First-principles data

[r2SCAN+rVV10//rev-vdW-DF2] W(C₆H₆)₂(g) + 9 CH₃OH(g) → W(s) + 9 CO(g) + 12 CH₄(g) (remark: this method missed its lab check, putting depositions too far uphill): electronic reaction energy = -0.99 eV, reaction free energy with each gas at 1 bar (200 °C) = -9.63 eV, reaction free energy with each gas at 1 bar (300 °C) = -11.18 eV, reaction free energy with each gas at 1 bar (400 °C) = -12.71 eV
[rev-vdW-DF2] the reaction Ti(CH3)2Cp2(g) + 6 SiH2I2(g) → TiSi2(s) + 6 C2H4(g) + 4 SiI2(g) + 4 HI(g) (remark: this method missed its lab check, putting depositions too far uphill): electronic reaction energy = 8.25 eV, reaction free energy with each gas at 1 bar (200 °C) = 3.13 eV, reaction free energy with each gas at 1 bar (300 °C) = 2.07 eV, reaction free energy with each gas at 1 bar (400 °C) = 1.01 eV
[optB88-vdW//rev-vdW-DF2] reaction MoI₄(g) + 4/3 Si₃H₈(g) → MoSi₂(s) + 2 SiI₂(g) + 16/3 H₂(g) (remark: this method missed its lab check, putting depositions too far uphill): electronic reaction energy = -0.61 eV, reaction free energy with each gas at 1 bar (200 °C) = -3.44 eV, reaction free energy with each gas at 1 bar (300 °C) = -3.97 eV, reaction free energy with each gas at 1 bar (400 °C) = -4.50 eV
[RPBE//rev-vdW-DF2] reaction 5 ScCp3(g) + 3 SiCl4(g) + 27/2 H2(g) → Sc5Si3(s) + 15 CpH(g) + 12 HCl(g) (remark: this method missed its lab check, putting depositions too far uphill): electronic reaction energy = 14.35 eV, reaction free energy with each gas at 1 bar (200 °C) = 9.05 eV, reaction free energy with each gas at 1 bar (300 °C) = 7.81 eV, reaction free energy with each gas at 1 bar (400 °C) = 6.64 eV
[RPBE//rev-vdW-DF2] reaction Hf(CH3O)(MeCp)2(CH3)(g) + 2 SiH4(g) → HfSi2(s) + cyclo[C(CH2)CHCHCHCH](g) + 7/2 C2H2(g) + CO(g) + 15/2 H2(g) (remark: this method missed its lab check, putting depositions too far uphill): electronic reaction energy = 11.76 eV, reaction free energy with each gas at 1 bar (200 °C) = 4.05 eV, reaction free energy with each gas at 1 bar (300 °C) = 2.70 eV, reaction free energy with each gas at 1 bar (400 °C) = 1.34 eV
[r2SCAN+rVV10//rev-vdW-DF2] reaction Zr(N(CH3)2)3Cp(g) + 4 AlH3(N(CH3)3)(g) → ZrAl3(s) + AlCp(g) + 4 N(CH3)3(g) + 3 CH3NCH2(g) + 15/2 H2(g) (remark: this method missed its lab check, putting depositions too far uphill): electronic reaction energy = 5.78 eV, reaction free energy with each gas at 1 bar (200 °C) = -1.46 eV, reaction free energy with each gas at 1 bar (300 °C) = -2.79 eV, reaction free energy with each gas at 1 bar (400 °C) = -4.14 eV
[RPBE//rev-vdW-DF2] reaction Ni(iPr-dad)2(g) + 4 H2(g) → Ni(s) + 2 CH3CHCH2(g) + 4 HCN(g) + 6 CH4(g), iPr-dad: 1,4-diisopropyl-1,4-diazabutadiene (remark: this method missed its lab check, putting depositions too far uphill): electronic reaction energy = -0.62 eV, reaction free energy with each gas at 1 bar (200 °C) = -6.79 eV, reaction free energy with each gas at 1 bar (300 °C) = -8.04 eV, reaction free energy with each gas at 1 bar (400 °C) = -9.25 eV
[rev-vdW-DF2] reaction 8 ZrCpCl3(g) + SiCl4(g) + 20/3 H2(g) → ZrSi(s) + 7 ZrCl4(g) + 20/3 C2H4(g) + 40/3 C2H2(g) (remark: this method missed its lab check, putting depositions too far uphill): electronic reaction energy = 35.11 eV, reaction free energy with each gas at 1 bar (200 °C) = 24.40 eV, reaction free energy with each gas at 1 bar (300 °C) = 22.28 eV, reaction free energy with each gas at 1 bar (400 °C) = 20.16 eV
[rev-vdW-DF2] the reaction Zr(N(CH3)2)3Cp(g) + 2 SiCl4(g) + 5 H2(g) → ZrSi2(s) + 3 CH3NCH2(g) + 5/2 C2H4(g) + 8 HCl(g) (remark: this method missed its lab check, putting depositions too far uphill): electronic reaction energy = 9.93 eV, reaction free energy with each gas at 1 bar (200 °C) = 5.36 eV, reaction free energy with each gas at 1 bar (300 °C) = 4.44 eV, reaction free energy with each gas at 1 bar (400 °C) = 3.53 eV
[optB88-vdW//rev-vdW-DF2] rhodium deposition via Rh(CH₂CHCH₂)(CO)₂(g) + 4 O₂(g) → Rh(s) + 5 CO₂(g) + 5/2 H₂(g) (remark: this method missed its lab check, putting depositions too far uphill): electronic reaction energy = -17.16 eV, reaction free energy with each gas at 1 bar (200 °C) = -18.48 eV, reaction free energy with each gas at 1 bar (300 °C) = -18.69 eV, reaction free energy with each gas at 1 bar (400 °C) = -18.92 eV
[optB88-vdW//rev-vdW-DF2] reaction Ni(dmap)2(g) + 3 SiH2Cl2(g) → NiSi(s) + Hdmap(g) + CH3N(CH3)CH2C(CH3)O(g) + 2 SiHCl3(g) + 2 H2(g), Hdmap: 1-dimethylamino-2-propanol, dmap: 1-dimethylamino-2-propoxide (remark: this method missed its lab check, putting depositions too far uphill): electronic reaction energy = -0.82 eV, reaction free energy with each gas at 1 bar (200 °C) = -2.49 eV, reaction free energy with each gas at 1 bar (300 °C) = -2.81 eV, reaction free energy with each gas at 1 bar (400 °C) = -3.12 eV
[r2SCAN+rVV10//rev-vdW-DF2] reaction Ru(acac)3(g) + 7 AlH3(N(CH3)3)(g) → RuAl6(s) + AlH2(acac)(g) + 7 N(CH3)3(g) + 2 CH3CHCH2(g) + 4 CO(g) + 21/2 H2(g), acac: acetylacetonate (remark: this method missed its lab check, putting depositions too far uphill): electronic reaction energy = 2.48 eV, reaction free energy with each gas at 1 bar (200 °C) = -9.27 eV, reaction free energy with each gas at 1 bar (300 °C) = -11.48 eV, reaction free energy with each gas at 1 bar (400 °C) = -13.70 eV
[r2SCAN+rVV10//rev-vdW-DF2] reaction Ti(C₆H₆)₂(g) + 1/2 Si₂H₆(g) → TiSi(s) + 2 C₆H₆(g) + 3/2 H₂(g) (remark: this method missed its lab check, putting depositions too far uphill): electronic reaction energy = -1.67 eV, reaction free energy with each gas at 1 bar (200 °C) = -2.79 eV, reaction free energy with each gas at 1 bar (300 °C) = -3.01 eV, reaction free energy with each gas at 1 bar (400 °C) = -3.23 eV
[optB88-vdW//rev-vdW-DF2] overall Pt(s) deposition reaction from PtF₆(g) and 2 NH₃(g), releasing N₂(g) and 6 HF(g) (remark: this method missed its lab check, putting depositions too far uphill): electronic reaction energy = -6.72 eV, reaction free energy with each gas at 1 bar (200 °C) = -9.55 eV, reaction free energy with each gas at 1 bar (300 °C) = -10.09 eV, reaction free energy with each gas at 1 bar (400 °C) = -10.63 eV
[optB88-vdW//rev-vdW-DF2] reaction Co(CH2CHCH2)(CO)3(g) + 2 SiCl4(g) + 3 H2(g) → CoSi2(s) + 3/2 C2H2(g) + 3 CO(g) + 8 HCl(g) (remark: this method missed its lab check, putting depositions too far uphill): electronic reaction energy = 10.85 eV, reaction free energy with each gas at 1 bar (200 °C) = 5.75 eV, reaction free energy with each gas at 1 bar (300 °C) = 4.78 eV, reaction free energy with each gas at 1 bar (400 °C) = 3.82 eV
[optB88-vdW//rev-vdW-DF2] reaction Ru(CH2CHCHCH2)(PhEt)(g) → Ru(s) + cyclo[C(CHCH2)CHCHCHCHCH](g) + 2 C2H4(g), PhEt: ethylbenzene (remark: this method missed its lab check, putting depositions too far uphill): electronic reaction energy = 0.39 eV, reaction free energy with each gas at 1 bar (200 °C) = -1.43 eV, reaction free energy with each gas at 1 bar (300 °C) = -1.78 eV, reaction free energy with each gas at 1 bar (400 °C) = -2.13 eV
[rev-vdW-DF2] reaction Mo(N(CH3)2)4(g) + 4 NH3(g) → Mo(s) + 8 HCN(g) + 14 H2(g) (remark: this method missed its lab check, putting depositions too far uphill): electronic reaction energy = 16.48 eV, reaction free energy with each gas at 1 bar (200 °C) = 2.25 eV, reaction free energy with each gas at 1 bar (300 °C) = -0.02 eV, reaction free energy with each gas at 1 bar (400 °C) = -2.33 eV
[rev-vdW-DF2] reaction 2 Ni(iPr-dad)2(g) + 1/2 Si2Cl6(g) → Ni2Si(s) + 4 CH3CN(g) + 6 C2H4(g) + 4 C2H2(g) + 4 HCN(g) + 13/2 H2(g) + 3 HCl(g), iPr-dad: 1,4-diisopropyl-1,4-diazabutadiene (remark: this method missed its lab check, putting depositions too far uphill): electronic reaction energy = 27.65 eV, reaction free energy with each gas at 1 bar (200 °C) = 5.67 eV, reaction free energy with each gas at 1 bar (300 °C) = 1.77 eV, reaction free energy with each gas at 1 bar (400 °C) = -2.13 eV
[optB88-vdW//rev-vdW-DF2] reaction Cu(hfac)(cod)(g) + 21/4 N2O(g) → Cu(s) + cod(g) + 5/4 CF4(g) + 7/2 CO2(g) + 1/4 CO(g) + 21/4 N2(g) + HF(g), cod: 1,5-cyclooctadiene, hfac: hexafluoroacetylacetonate (remark: this method missed its lab check, putting depositions too far uphill): electronic reaction energy = -13.58 eV, reaction free energy with each gas at 1 bar (200 °C) = -18.27 eV, reaction free energy with each gas at 1 bar (300 °C) = -19.16 eV, reaction free energy with each gas at 1 bar (400 °C) = -20.05 eV